DFT results

| compound | space group | functional | remark | DOS near EF (about ±0.4 eV) [states/eV per atom] | spin polarisation in the vicinity of the Fermi level [%] | largest local magnetic moment (spin contribution) [μ_B] |
|---|---|---|---|---|---|---|
| tetragonal V2Mn4GeSi | P4/mmm, #123 | r2SCAN | doubtful | 0.468 | -93.45 | 0.889 |